Simulation summary

With HSE06 on r²SCAN geometries, we obtain for an O atom (bonded to 1 In, 2 Ga and 2 Zn; 3.04 Å from the defect) at interstitial H (charge -1; as H on metal; nearest metals Zn at 1.7 Å, Ga at 1.9 Å, In at 3.0 Å, In at 3.3 Å and Zn at 3.4 Å) in am-InGaZnO4 (remark: such values missed their lab check; a learned potential made the glass; usually not the lowest form at this charge) a quadrupole coupling C_Q of ¹⁷O of 2.43 MHz.